Compound, System, Functional, Remark, Result
gas-phase dissociative electron attachment e⁻ + MoCl3(OMe) → MoCl2(OMe) + Cl⁻, -, CCSD(T)//ωB97X-D3(BJ), not checked against measurements, 0 K thermochemical threshold energy -0.19 eV
θ-Al2O3, "N_O-Va_Al complex, charge-state-specific ground-state geometry", DFT (r2SCAN), not checked against measurements, "relaxation volume ΔV_rel of the +1 charge state, Fermi energy at the valence band edge 1.2 Å3; charge-state +1 relaxation volume, Fermi level pinned to the conduction band edge 8.4 Å3"